Relaxed structures from a DFT study of the reaction NH3(g) + C2H5* → NH2* + C2H6(g) (exchange with a surface group; the molecule's H atom bonds to the surface group's C atom, and the rest of the molecule stays on the surface) at a surface In atom on otherwise H-covered InN(0001)

They can include metastable forms and reference structures, such as a clean host or a free molecule. Learned potentials proposed many of the starting structures, and made any amorphous part.

A slab (B3C2F9H25In48N49), relaxed in r2SCAN+rVV10 with the first 45 atoms held:
136
Lattice="12.2549 0 0 -6.1275 10.6131 0 0 0 27.5" pbc="T T F"
F 3.507 1.156 6
F 9.5 2.459 6
F -0.753 3.46 6
F -2.62 4.693 6
F 3.373 5.997 6
F 5.375 6.998 6
F 3.507 8.231 6
F -2.754 9.535 6
F -0.753 10.536 6
B 4.085 0 6.457
B -2.042 3.538 6.457
B 4.085 7.075 6.457
H 10.213 0 6.987
H 1.021 1.769 6.987
H 7.149 1.769 6.987
H 4.085 3.538 6.987
H 1.021 5.307 6.987
H 7.149 5.307 6.987
H -2.043 7.075 6.987
H -5.106 8.844 6.987
H 1.021 8.844 6.987
N 4.085 0 7.997
N 10.213 0 7.997
N 1.021 1.769 7.997
N 7.149 1.769 7.997
N -2.042 3.538 7.997
N 4.085 3.538 7.997
N 1.021 5.307 7.997
N 7.149 5.307 7.997
N -2.043 7.075 7.997
N 4.085 7.075 7.997
N -5.106 8.844 7.997
N 1.021 8.844 7.997
In 2.042 0 8.685
In 8.17 0 8.685
In -1.021 1.769 8.685
In 5.106 1.769 8.685
In 2.042 3.538 8.685
In 8.17 3.538 8.685
In -1.021 5.307 8.685
In 5.106 5.307 8.685
In -4.085 7.075 8.685
In 2.042 7.075 8.685
In -1.021 8.844 8.685
In 5.106 8.844 8.685
N 2.038 0 10.846
N -1.02 1.767 10.849
N 5.107 1.771 10.848
N 2.042 3.538 10.827
N 8.167 3.543 10.849
N -1.019 5.311 10.849
N 5.109 5.3 10.841
N -4.085 7.075 10.829
N 2.037 7.076 10.843
N -1.021 8.84 10.846
N 5.112 8.847 10.842
N 2.042 10.611 10.826
In 1.024 1.77 11.548
In 7.152 1.767 11.541
In 4.084 3.54 11.55
In 1.025 5.306 11.549
In 4.086 7.073 11.543
In 1.021 8.844 11.55
In 4.084 10.609 11.544
In -2.042 3.54 11.557
In 7.144 5.312 11.554
In -2.045 7.076 11.552
In -5.105 8.843 11.552
In -2.044 10.611 11.554
N 1.025 1.775 13.697
N 7.162 1.763 13.687
N -2.041 3.544 13.747
N 4.075 3.54 13.695
N 1.035 5.302 13.695
N 7.138 5.324 13.703
N -2.052 7.077 13.703
N 4.087 7.07 13.708
N -5.1 8.836 13.699
N 1.024 8.851 13.696
N -2.046 10.61 13.737
N 4.075 10.601 13.689
In 11.244 1.731 14.38
In 5.125 1.794 14.377
In 2.044 3.537 14.447
In 8.131 3.548 14.383
In -0.992 5.341 14.395
In 5.101 5.291 14.425
In 2.035 7.08 14.402
In -1.005 8.821 14.405
In 5.115 8.847 14.4
In -4.117 10.612 14.403
In 2.043 10.611 14.437
In -4.086 7.076 14.452
N 5.151 1.788 16.533
N 2.018 7.086 16.547
N 5.128 8.859 16.544
N 2.008 0.009 16.581
N 8.172 0.001 16.563
N 11.233 1.73 16.554
N 2.039 3.531 16.572
N 8.134 3.559 16.559
N -0.99 5.342 16.576
N 5.099 5.272 16.584
N -4.081 7.077 16.581
N -1.009 8.817 16.582
In 4.091 0.016 16.933
In -2.041 3.543 16.877
In 4.082 7.08 17.088
In 1.013 1.797 17.386
In 7.173 1.755 17.37
In 4.076 3.512 17.397
In 1.056 5.302 17.37
In 7.141 5.332 17.38
In -2.065 7.076 17.408
In 7.149 8.83 17.38
In 1.039 8.858 17.375
In 4.069 10.592 17.363
H 0.881 1.795 19.119
H 7.215 1.834 19.106
H 1.166 5.383 19.115
H 7.035 5.359 19.125
H -2.02 7.05 19.142
H 1.086 8.818 19.118
H 7.08 8.82 19.123
H 4.09 10.463 19.107
H 3.188 1.037 19.349
N 4.056 7.191 19.379
H 4.979 1.079 19.455
C 4.036 3.046 19.549
H 4.162 8.163 19.67
C 4.05 1.542 19.808
H 4.816 6.657 19.794
H 3.174 6.846 19.752
H 3.128 3.493 19.962
H 4.896 3.519 20.028
H 3.983 1.301 20.874

A slab (B3C2F9H25In48N49), relaxed in r2SCAN+rVV10 with the first 45 atoms held:
136
Lattice="12.2549 0 0 -6.1275 10.6131 0 0 0 27.5" pbc="T T F"
F 3.507 1.156 6
F 9.5 2.459 6
F -0.753 3.46 6
F -2.62 4.693 6
F 3.373 5.997 6
F 5.375 6.998 6
F 3.507 8.231 6
F -2.754 9.535 6
F -0.753 10.536 6
B 4.085 0 6.457
B -2.042 3.538 6.457
B 4.085 7.075 6.457
H 10.213 0 6.987
H 1.021 1.769 6.987
H 7.149 1.769 6.987
H 4.085 3.538 6.987
H 1.021 5.307 6.987
H 7.149 5.307 6.987
H -2.043 7.075 6.987
H -5.106 8.844 6.987
H 1.021 8.844 6.987
N 4.085 0 7.997
N 10.213 0 7.997
N 1.021 1.769 7.997
N 7.149 1.769 7.997
N -2.042 3.538 7.997
N 4.085 3.538 7.997
N 1.021 5.307 7.997
N 7.149 5.307 7.997
N -2.043 7.075 7.997
N 4.085 7.075 7.997
N -5.106 8.844 7.997
N 1.021 8.844 7.997
In 2.042 0 8.685
In 8.17 0 8.685
In -1.021 1.769 8.685
In 5.106 1.769 8.685
In 2.042 3.538 8.685
In 8.17 3.538 8.685
In -1.021 5.307 8.685
In 5.106 5.307 8.685
In -4.085 7.075 8.685
In 2.042 7.075 8.685
In -1.021 8.844 8.685
In 5.106 8.844 8.685
N 2.039 0.001 10.848
N 8.17 0 10.826
N -1.019 1.768 10.849
N 5.106 1.773 10.849
N 2.044 3.538 10.827
N 8.166 3.541 10.849
N -1.019 5.309 10.849
N 5.109 5.299 10.841
N 2.036 7.074 10.842
N 8.168 7.074 10.827
N -1.02 8.842 10.847
N 5.109 8.849 10.842
In 1.024 1.773 11.549
In 7.15 1.768 11.543
In -2.046 7.076 11.545
In 4.086 7.073 11.54
In -5.106 8.842 11.546
In 1.024 8.844 11.546
In 4.084 10.612 11.546
In 4.085 0 11.557
In -2.043 3.538 11.558
In 4.083 3.542 11.553
In 1.025 5.305 11.551
In 7.144 5.31 11.554
N 4.085 -0.001 13.746
N 1.028 1.781 13.7
N 7.156 1.762 13.691
N -2.044 3.538 13.749
N 4.074 3.545 13.7
N 1.034 5.299 13.698
N 7.14 5.32 13.703
N -2.054 7.076 13.693
N 4.088 7.07 13.703
N 7.152 8.833 13.692
N 1.031 8.85 13.692
N 4.076 10.608 13.692
In 8.17 0 14.439
In 11.249 1.734 14.389
In 5.124 1.803 14.388
In 8.129 3.544 14.39
In -0.998 5.339 14.387
In 5.103 5.297 14.427
In 2.037 7.077 14.4
In 8.168 7.075 14.446
In -0.998 8.813 14.389
In 5.112 8.849 14.394
In -4.122 10.609 14.389
In 2.046 3.54 14.46
N 2.021 7.081 16.544
N 5.122 8.867 16.535
N 2.006 -0.001 16.567
N 8.17 0.004 16.565
N 11.25 1.737 16.568
N 5.132 1.8 16.556
N 2.037 3.539 16.591
N 8.128 3.546 16.568
N -1.006 5.344 16.562
N 5.103 5.282 16.583
N -4.083 7.076 16.573
N -1 8.809 16.567
In 4.09 0.003 16.878
In -2.045 3.542 16.879
In 4.083 7.086 17.089
In 7.16 1.748 17.389
In 1.032 1.788 17.398
In 4.063 3.537 17.427
In 1.035 5.312 17.368
In 7.142 5.331 17.38
In -2.068 7.077 17.4
In 7.144 8.826 17.37
In 1.042 8.855 17.37
In 4.07 10.599 17.358
H 1 1.734 19.134
H 7.181 1.783 19.125
H 1.037 5.417 19.107
H 7.074 5.353 19.125
H -2.024 7.08 19.134
H 1.105 8.791 19.112
H 7.055 8.822 19.112
H 4.11 10.487 19.103
N 4.095 7.307 19.374
C 4.268 3.219 19.596
H 4.368 8.263 19.601
H 4.284 2.127 19.695
H 5.282 3.553 19.835
H 4.752 6.677 19.826
H 3.17 7.149 19.769
H 2.234 3.463 20.34
H 3.21 4.904 20.501
C 3.245 3.814 20.551
H 3.474 3.549 21.589

A slab (B3C2F9H25In48N49), relaxed in r2SCAN+rVV10 with the first 45 atoms held:
136
Lattice="12.2549 0 0 -6.1275 10.6131 0 0 0 27.5" pbc="T T F"
F 3.507 1.156 6
F 9.5 2.459 6
F -0.753 3.46 6
F -2.62 4.693 6
F 3.373 5.997 6
F 5.375 6.998 6
F 3.507 8.231 6
F -2.754 9.535 6
F -0.753 10.536 6
B 4.085 0 6.457
B -2.042 3.538 6.457
B 4.085 7.075 6.457
H 10.213 0 6.987
H 1.021 1.769 6.987
H 7.149 1.769 6.987
H 4.085 3.538 6.987
H 1.021 5.307 6.987
H 7.149 5.307 6.987
H -2.043 7.075 6.987
H -5.106 8.844 6.987
H 1.021 8.844 6.987
N 4.085 0 7.997
N 10.213 0 7.997
N 1.021 1.769 7.997
N 7.149 1.769 7.997
N -2.042 3.538 7.997
N 4.085 3.538 7.997
N 1.021 5.307 7.997
N 7.149 5.307 7.997
N -2.043 7.075 7.997
N 4.085 7.075 7.997
N -5.106 8.844 7.997
N 1.021 8.844 7.997
In 2.042 0 8.685
In 8.17 0 8.685
In -1.021 1.769 8.685
In 5.106 1.769 8.685
In 2.042 3.538 8.685
In 8.17 3.538 8.685
In -1.021 5.307 8.685
In 5.106 5.307 8.685
In -4.085 7.075 8.685
In 2.042 7.075 8.685
In -1.021 8.844 8.685
In 5.106 8.844 8.685
N 8.17 -0.001 10.829
N -1.019 1.764 10.848
N 5.109 1.775 10.841
N 2.043 3.538 10.827
N 8.167 3.533 10.849
N -1.02 5.308 10.849
N 5.107 5.304 10.848
N -4.085 7.078 10.826
N 2.038 7.076 10.846
N -1.015 8.841 10.842
N 5.107 8.848 10.847
N -4.091 10.612 10.843
In 4.086 0.002 11.542
In 1.024 1.769 11.548
In 1.024 5.305 11.548
In 7.152 5.308 11.541
In -2.044 7.08 11.544
In -5.107 8.844 11.55
In 7.144 1.763 11.553
In -2.042 3.535 11.556
In 4.084 3.536 11.55
In 4.083 7.077 11.555
In 1.023 8.845 11.553
In 4.082 10.612 11.552
N 4.087 0.005 13.707
N 1.034 1.775 13.694
N 7.14 1.751 13.701
N 4.075 3.535 13.696
N 10.214 3.532 13.746
N 1.027 5.301 13.697
N 7.16 5.314 13.687
N -2.053 7.087 13.688
N 4.081 7.079 13.739
N -5.103 8.838 13.697
N 1.026 8.853 13.701
N 4.075 10.611 13.703
In -0.994 1.734 14.393
In 5.103 1.782 14.422
In 2.043 3.538 14.446
In 8.131 3.528 14.381
In -1.01 5.344 14.378
In 5.125 5.281 14.379
In -4.084 7.077 14.438
In 2.01 7.077 14.404
In -1.016 8.84 14.401
In 5.124 8.868 14.404
In -4.092 10.611 14.401
In 8.168 -0.001 14.453
N 5.148 5.286 16.538
N -1.006 8.826 16.546
N -4.11 10.608 16.546
N -0.993 1.732 16.574
N 5.104 1.799 16.579
N 2.039 3.543 16.572
N 8.134 3.519 16.555
N -1.02 5.344 16.551
N -4.082 7.075 16.564
N 2.008 7.068 16.585
N 5.121 8.87 16.583
N 2.046 10.611 16.582
In -2.041 3.533 16.874
In 4.09 7.06 16.932
In -2.046 10.61 17.088
In 7.143 1.747 17.382
In 1.052 1.775 17.373
In 4.076 3.557 17.391
In 1.013 5.277 17.387
In 7.174 5.32 17.371
In -2.059 7.092 17.37
In -5.087 8.833 17.37
In 1.017 8.861 17.377
In 4.062 10.612 17.408
H 10.235 0.006 19.144
H 1.134 1.705 19.116
H 7.057 1.749 19.126
H 7.215 5.25 19.107
H 0.887 5.28 19.12
H -2.025 7.175 19.111
H -5.015 8.89 19.115
H 0.917 8.873 19.122
H 3.178 5.958 19.439
N -2.07 10.518 19.384
H 4.97 5.945 19.486
C 4.064 3.959 19.555
H -1.385 9.84 19.713
H -2.988 10.222 19.712
H 4.274 0.801 19.812
C 4.061 5.456 19.857
H 3.171 3.487 19.973
H 4.944 3.488 20.001
H 4.03 5.663 20.932

A slab (B3C2F9H25In48N49), relaxed in r2SCAN+rVV10 with the first 45 atoms held:
136
Lattice="12.2549 0 0 -6.1275 10.6131 0 0 0 27.5" pbc="T T F"
F 3.507 1.156 6
F 9.5 2.459 6
F -0.753 3.46 6
F -2.62 4.693 6
F 3.373 5.997 6
F 5.375 6.998 6
F 3.507 8.231 6
F -2.754 9.535 6
F -0.753 10.536 6
B 4.085 0 6.457
B -2.042 3.538 6.457
B 4.085 7.075 6.457
H 10.213 0 6.987
H 1.021 1.769 6.987
H 7.149 1.769 6.987
H 4.085 3.538 6.987
H 1.021 5.307 6.987
H 7.149 5.307 6.987
H -2.043 7.075 6.987
H -5.106 8.844 6.987
H 1.021 8.844 6.987
N 4.085 0 7.997
N 10.213 0 7.997
N 1.021 1.769 7.997
N 7.149 1.769 7.997
N -2.042 3.538 7.997
N 4.085 3.538 7.997
N 1.021 5.307 7.997
N 7.149 5.307 7.997
N -2.043 7.075 7.997
N 4.085 7.075 7.997
N -5.106 8.844 7.997
N 1.021 8.844 7.997
In 2.042 0 8.685
In 8.17 0 8.685
In -1.021 1.769 8.685
In 5.106 1.769 8.685
In 2.042 3.538 8.685
In 8.17 3.538 8.685
In -1.021 5.307 8.685
In 5.106 5.307 8.685
In -4.085 7.075 8.685
In 2.042 7.075 8.685
In -1.021 8.844 8.685
In 5.106 8.844 8.685
N 2.037 0.001 10.842
N 8.168 0.003 10.828
N -1.018 1.765 10.848
N 5.109 1.776 10.841
N 2.045 3.537 10.828
N 8.166 3.533 10.849
N -1.019 5.307 10.848
N 5.106 5.302 10.849
N -4.086 7.077 10.826
N 2.039 7.075 10.847
N -1.017 8.841 10.842
N 5.106 8.848 10.848
In 4.086 0.004 11.542
In 10.208 0.001 11.548
In 1.024 5.303 11.546
In 7.151 5.307 11.541
In -2.043 7.078 11.542
In -5.105 8.846 11.546
In 1.022 8.847 11.548
In 1.025 1.77 11.55
In 7.142 1.765 11.557
In 4.084 3.534 11.556
In 10.212 3.535 11.556
In 4.085 7.075 11.557
N 4.088 0.006 13.706
N 10.2 0.002 13.698
N 1.034 1.778 13.697
N 7.136 1.755 13.707
N 4.076 3.53 13.703
N 10.211 3.533 13.746
N 1.028 5.298 13.695
N 7.157 5.314 13.688
N -2.052 7.082 13.685
N 4.085 7.077 13.746
N -5.097 8.841 13.692
N 1.026 8.858 13.695
In 2.037 0.001 14.402
In -0.994 1.736 14.392
In 5.101 1.777 14.438
In 8.13 3.531 14.387
In -1.008 5.341 14.379
In 5.126 5.273 14.388
In -4.083 7.077 14.432
In 2.005 7.08 14.391
In -1.017 8.839 14.394
In 5.128 8.876 14.389
In 8.167 0.002 14.451
In 2.045 3.539 14.456
N 2.018 -0.001 16.546
N -1.006 8.816 16.533
N 8.173 0.002 16.58
N -0.997 1.732 16.571
N 5.1 1.786 16.6
N 2.041 3.545 16.583
N 8.129 3.529 16.562
N -1.01 5.336 16.552
N 5.14 5.277 16.556
N -4.083 7.075 16.556
N 2.007 7.076 16.571
N 5.125 8.878 16.568
In 10.211 3.533 16.877
In 4.091 7.069 16.882
In -2.048 10.592 17.103
In 10.189 -0.001 17.404
In 7.145 1.749 17.391
In 1.047 1.775 17.375
In 4.07 3.539 17.425
In 1.023 5.286 17.392
In 7.17 5.33 17.382
In -2.057 7.083 17.357
In -5.087 8.834 17.358
In 1.015 8.863 17.367
H 1.103 1.72 19.118
H 7.094 1.767 19.133
H 7.211 5.308 19.118
H 0.926 5.364 19.124
H -2.028 7.149 19.099
H -5.001 8.889 19.105
H 0.899 8.879 19.11
H 4.112 10.605 19.138
N -2.094 10.254 19.366
C 4.091 3.981 19.579
H -1.355 9.603 19.624
H -2.984 9.83 19.625
H 3.214 4.617 19.731
H 4.978 4.606 19.717
H 4.149 0.491 19.913
H 3.193 2.219 20.484
H 4.985 2.221 20.481
C 4.089 2.841 20.586
H 4.091 3.214 21.615

A slab (B3C2F9H25In48N49), relaxed in r2SCAN+rVV10 with the first 45 atoms held:
136
Lattice="12.2549 0 0 -6.1275 10.6131 0 0 0 27.5" pbc="T T F"
F 3.507 1.156 6
F 9.5 2.459 6
F -0.753 3.46 6
F -2.62 4.693 6
F 3.373 5.997 6
F 5.375 6.998 6
F 3.507 8.231 6
F -2.754 9.535 6
F -0.753 10.536 6
B 4.085 0 6.457
B -2.042 3.538 6.457
B 4.085 7.075 6.457
H 10.213 0 6.987
H 1.021 1.769 6.987
H 7.149 1.769 6.987
H 4.085 3.538 6.987
H 1.021 5.307 6.987
H 7.149 5.307 6.987
H -2.043 7.075 6.987
H -5.106 8.844 6.987
H 1.021 8.844 6.987
N 4.085 0 7.997
N 10.213 0 7.997
N 1.021 1.769 7.997
N 7.149 1.769 7.997
N -2.042 3.538 7.997
N 4.085 3.538 7.997
N 1.021 5.307 7.997
N 7.149 5.307 7.997
N -2.043 7.075 7.997
N 4.085 7.075 7.997
N -5.106 8.844 7.997
N 1.021 8.844 7.997
In 2.042 0 8.685
In 8.17 0 8.685
In -1.021 1.769 8.685
In 5.106 1.769 8.685
In 2.042 3.538 8.685
In 8.17 3.538 8.685
In -1.021 5.307 8.685
In 5.106 5.307 8.685
In -4.085 7.075 8.685
In 2.042 7.075 8.685
In -1.021 8.844 8.685
In 5.106 8.844 8.685
N 8.17 0 10.829
N -1.018 1.765 10.848
N 5.108 1.775 10.841
N 2.042 3.538 10.827
N 8.167 3.533 10.848
N -1.021 5.309 10.849
N 5.108 5.304 10.847
N -4.085 7.078 10.826
N 2.038 7.075 10.846
N -1.016 8.841 10.842
N 5.107 8.849 10.846
N -4.091 10.612 10.842
In 4.086 0.002 11.543
In 1.025 1.769 11.55
In 4.083 3.536 11.55
In 1.023 5.305 11.548
In 7.152 5.308 11.541
In -2.044 7.08 11.545
In -5.107 8.844 11.55
In 10.209 0 11.551
In 7.144 1.763 11.553
In -2.042 3.535 11.557
In 4.083 7.077 11.554
In 1.023 8.846 11.552
N 4.087 0.006 13.708
N 10.203 0 13.702
N 1.035 1.773 13.696
N 7.138 1.752 13.701
N -2.041 3.533 13.747
N 4.075 3.536 13.695
N 1.025 5.3 13.696
N 7.162 5.313 13.687
N -2.052 7.088 13.69
N 4.081 7.079 13.737
N -5.103 8.838 13.696
N 1.027 8.853 13.699
In -0.993 1.735 14.394
In 5.101 1.784 14.422
In 2.044 3.539 14.447
In 8.131 3.527 14.383
In -1.011 5.345 14.381
In 5.126 5.282 14.379
In -4.084 7.077 14.439
In 2.009 7.077 14.402
In -1.014 8.842 14.402
In 5.123 8.869 14.403
In -4.093 10.608 14.404
In 8.168 -0.001 14.452
N 5.151 5.288 16.537
N -1.001 8.83 16.547
N -0.99 1.734 16.576
N 5.101 1.803 16.579
N 2.04 3.543 16.573
N 8.134 3.516 16.558
N -1.022 5.346 16.555
N -4.083 7.074 16.565
N 2.007 7.065 16.58
N 5.118 8.873 16.58
N -4.11 10.602 16.55
N 2.047 10.61 16.58
In -2.041 3.534 16.877
In 4.09 7.061 16.929
In -2.045 10.611 17.089
In 7.141 1.743 17.377
In 1.054 1.773 17.37
In 4.077 3.561 17.396
In 1.014 5.277 17.387
In 7.174 5.319 17.373
In -2.059 7.096 17.365
In -5.091 8.83 17.378
In 1.022 8.858 17.381
In 4.063 10.612 17.407
H 10.236 0.028 19.142
H 1.161 1.697 19.115
H 7.032 1.715 19.123
H 7.224 5.234 19.108
H 0.883 5.275 19.12
H -2.034 7.213 19.109
H -5.058 8.857 19.121
H 0.958 8.855 19.124
H 3.209 6.021 19.348
N -2.051 10.535 19.384
H 4.994 5.969 19.502
C 4.042 4.005 19.55
H -1.985 9.567 19.695
H 3.217 0.315 19.762
H 4.865 0.431 19.775
C 4.055 5.507 19.825
H 3.138 3.548 19.961
H 4.907 3.529 20.019
H 3.959 5.735 20.892

A slab (B3F9H19In48N49), relaxed in r2SCAN+rVV10 with the first 45 atoms held:
128
Lattice="12.2549 0 0 -6.1275 10.6131 0 0 0 27.5" pbc="T T F"
F 3.507 1.156 6
F 9.5 2.459 6
F -0.753 3.46 6
F -2.62 4.693 6
F 3.373 5.997 6
F 5.375 6.998 6
F 3.507 8.231 6
F -2.754 9.535 6
F -0.753 10.536 6
B 4.085 0 6.457
B -2.042 3.538 6.457
B 4.085 7.075 6.457
H 10.213 0 6.987
H 1.021 1.769 6.987
H 7.149 1.769 6.987
H 4.085 3.538 6.987
H 1.021 5.307 6.987
H 7.149 5.307 6.987
H -2.043 7.075 6.987
H -5.106 8.844 6.987
H 1.021 8.844 6.987
N 4.085 0 7.997
N 10.213 0 7.997
N 1.021 1.769 7.997
N 7.149 1.769 7.997
N -2.042 3.538 7.997
N 4.085 3.538 7.997
N 1.021 5.307 7.997
N 7.149 5.307 7.997
N -2.043 7.075 7.997
N 4.085 7.075 7.997
N -5.106 8.844 7.997
N 1.021 8.844 7.997
In 2.042 0 8.685
In 8.17 0 8.685
In -1.021 1.769 8.685
In 5.106 1.769 8.685
In 2.042 3.538 8.685
In 8.17 3.538 8.685
In -1.021 5.307 8.685
In 5.106 5.307 8.685
In -4.085 7.075 8.685
In 2.042 7.075 8.685
In -1.021 8.844 8.685
In 5.106 8.844 8.685
N 5.108 1.767 10.847
N 2.036 3.538 10.826
N 8.172 3.522 10.843
N -1.024 5.309 10.849
N 5.111 5.301 10.845
N -4.082 7.092 10.822
N 2.027 7.079 10.836
N 5.11 8.857 10.836
N 2.047 10.612 10.834
N 11.234 1.755 10.851
N -1.015 8.851 10.851
N -4.086 10.608 10.855
In 1.021 1.767 11.547
In 4.079 3.532 11.537
In 1.022 5.311 11.547
In 7.169 5.309 11.512
In -2.043 7.084 11.542
In 4.078 7.089 11.519
In 4.085 0.002 11.572
In 7.145 1.76 11.557
In -2.038 3.53 11.555
In 1.025 8.847 11.562
In 7.136 8.844 11.566
In 4.084 10.603 11.574
N 7.201 5.322 13.645
N 1.027 1.773 13.696
N 7.138 1.756 13.713
N -2.034 3.522 13.742
N 4.065 3.541 13.685
N 1.026 5.311 13.693
N -2.047 7.093 13.688
N 4.069 7.094 13.672
N 1.037 8.85 13.71
N 7.118 8.833 13.718
N 4.078 10.584 13.729
N 4.086 0.013 13.77
In 5.142 5.325 14.269
In 11.253 1.718 14.401
In 5.11 1.821 14.424
In 2.026 3.545 14.428
In 8.139 3.539 14.378
In -1.011 5.34 14.372
In -4.079 7.084 14.437
In 2.042 7.073 14.429
In -0.992 8.822 14.406
In -4.13 10.603 14.402
In 8.169 -0.001 14.472
In 5.088 8.818 14.485
N 5.232 5.308 16.361
N -1.034 5.343 16.537
N 8.159 0.012 16.6
N 11.268 1.707 16.58
N 8.155 3.517 16.55
N 2.017 3.554 16.569
N -4.063 7.095 16.562
N 2.019 7.059 16.575
N -0.996 8.837 16.579
N -4.138 10.602 16.573
N 5.082 1.859 16.651
N 5.069 8.778 16.656
In 4.069 0.012 16.912
In -2.024 3.517 16.877
In 4.063 3.719 17.198
In 4.076 6.925 17.206
In 7.183 5.326 17.305
In 1.044 1.783 17.407
In 7.167 1.763 17.424
In 0.985 5.313 17.377
In -2.063 7.089 17.399
In 1.05 8.846 17.404
In 7.136 8.805 17.413
In 4.06 10.575 17.426
N 3.907 5.317 18.816
H 7.011 5.273 19.042
H 1.12 1.8 19.14
H 0.869 5.262 19.112
H -2.007 7.065 19.129
H -5.074 8.846 19.147
H 1.038 8.807 19.139
H 10.22 0.042 19.158
H 7.094 1.854 19.155
H 4.752 5.314 19.386
H 3.117 5.321 19.458
